Simulation summary

Crystal, Space group, Case, Method, Remark, Result, lab value
Fe₆IrNi₃Ru₂, "Cmmm, No. 65", -, PBEsol, -, theoretical density 10.78 g/cc; mean nearest-neighbour distance 2.437 Å; cell parameter a 4.223 Å; b-axis lattice constant 12.67 Å; unit-cell parameter c 5.214 Å; average bond length from Ru to its 10 closest atoms 2.550 Å, -
hexagonal CdSe(101̄0) surface, -, 15.2 Å film, WC, -, calculated band gap 0.97 eV, "bulk CdSe (wurtzite, P63mc): band gap 1.75 eV (298 K)"
BrSSb, "Pnma, No. 62", "sulfur-site selenium (Se_{S}), 1 in 8", HSE06@PBE, -, calculated widest DOS gap near the Fermi level EF 2.223 eV; calculated ε(lowest unoccupied) − ε(highest occupied) 2.223 eV, "undoped BrSSb (Pnma): band gap 2.2 eV (single crystal, photoconductivity spectrum)"
face-centered cubic Pd, -, "substitutional ruthenium atom (Ru_{Pd}), 1 in 27", optB88-vdW, -, average DOS within approximately ±0.4 eV of the Fermi level 1.590 states/eV per atom, -
MoO₆W, "P4mm, No. 99", "oxygen-site nitrogen (N_{O}) (next to 1 W), 1 in 24", WC, -, cell spin magnetic moment 1 μB; highest spin moment of any atom 0.501 μB, -
rutile O₂Ti(110) surface, "P4₂/mnm, No. 136", 16.1 Å film, LDA, -, mean nearest-neighbour distance 1.879 Å; distance between the top and bottom atomic planes of the slab 15.42 Å; shortest nearest-neighbor distance 1.800 Å, -
Na₃S₄Ta, "P4̄3m, No. 215", "neutral sulfur-site vacancy (V_{S}), 32-atom cell", HSE06, -, calculated ε(lowest unoccupied) − ε(highest occupied) 2.307 eV, -
Cd₂SSe, "P3m1, No. 156", "neutral cadmium-site vacancy (V_{Cd}) (next to 3 S and 1 Se), 36-atom cell", r2SCAN, -, average outward relaxation of the first-neighbor shell around the defect -0.087 Å; maximum atomic displacement in the host lattice 0.233 Å, -
ilmenite-type MgGeO3, R-3, "(11-20) surface, 9.9 Å film", LDA, doubtful: it includes the strain energy of another functional's geometry, γ_surf 1.81 J/m^2, -
Ni₃Ta(001) surface, "Pmmn, No. 59", 9.1 Å film, PET-OMat-S (machine-learned potential), -, γ_surf 2.54 J/m^2, -
AgMo₄(010) surface, "Fmmm, No. 69", 4.4 Å film, LDA, doubtful: it includes the strain energy of another functional's geometry, γ_surf 2.50 J/m^2, -
In2AsSb, P-4m2, -, PBE, -, cell parameter a 4.539 Å; unit-cell parameter c 6.410 Å, -
S₃Se₅Sn₂Zr₂, "P1, No. 1", "neutral zirconium-site vacancy (V_{Zr}) (next to 2 S and 4 Se), 24-atom cell, from the pure elements", r2SCAN, doubtful: it includes the strain energy of another functional's geometry, E_f 7.33 eV, -
Ge2SSe, P21/m, "sheet, 1 layer", LAK, doubtful: it includes the strain energy of another functional's geometry, formation energy from the elements -0.13 eV/atom, -
K4BrCl3, Pm-3m, -, PET-MAD-S 1.6 (machine-learned potential), -, alloy formation enthalpy from the Fm3̄m parent compounds KCl and KBr 9.047 meV per atom, -
α-quartz SiO2, P3221, "(0001) surface, 9.1 Å film", LDA, -, E_vac − E_CBM 4.93 eV, SiO2 (amorphous): electron affinity 0.9 eV (298 K)
C₃TaZr₂(101̄0) surface, "P3̄m1, No. 164", 5.6 Å film, PET-OMat-S (machine-learned potential), -, γ_surf 3.02 J/m^2, -
Al₂AsEuGa, "P3m1, No. 156", "aluminum-site silicon (Si_{Al}) (7-fold site), 1 in 12", r2SCAN, doubtful, average DOS within approximately ±0.4 eV of the Fermi level 0.595 states/eV per atom; degree of spin polarisation around EF 62.62 %, -
Al₂As₅B₂In₄Sb₃, "Amm2, No. 38", -, MACE-MPA-0 (machine-learned potential), -, volume 25.8 Å3/atom, -
N₂NbSY(112̄0) surface, "P6̄m2, No. 187", 3.6 Å film, PBE, -, ionization energy 6.16 eV, -
CdH₄O₄Zn, "P2/m, No. 10", "neutral hydrogen-site vacancy (V_{H}) (site 2 of 2), 30-atom cell", r2SCAN+D3(BJ), -, average outward relaxation of the first-neighbor shell around the defect 0.058 Å; maximum atomic displacement in the host lattice 0.827 Å, -
AsGaInN(112̄0) surface, "P3m1, No. 156", 5.6 Å film, LDA, doubtful: it includes the strain energy of another functional's geometry, γ_surf 0.44 J/m^2, -
Nb, Im-3m, "(111) surface, 6.6 Å film", ADP (force field), -, γ_surf 2.04 J/m^2, "Nb (Im-3m): mean surface energy 2.21 J/m² (at melting point, in vacuum, zero creep)"
IrPtGeSi, P21/m, -, PET-OMat-S (machine-learned potential), -, lowest Γ-point phonon frequency excluding acoustic modes (imaginary reported as negative) 66.23 cm^-1, -